Simulation summary

Crystal  Case  Method  Result
intermetallic TiTaMnIr  (110) thin film, around 9 Å in thickness  DFT (PBEsol)  density of states within about 0.2 eV of the Fermi energy 0.674 states/eV per atom; spin polarization P close to the Fermi level -9.28 %
intermetallic SrSc4Zn5  (110) thin film, ~7 Å thick, indexed on the ordered crystal's axes, outermost Sr replaced by Na  HSE06 hybrid DFT  theoretical bandgap energy 0.0 eV